Computed values

Cs2UI2Br4 (space group No. 139) was studied in rMS-RPBEl (remark: doubtful: it includes the strain energy of another functional's geometry), where its mixing enthalpy with respect to Fm-3m Cs2UBr6 and Fm-3m Cs2UI6 equals -26.61 meV atom⁻¹.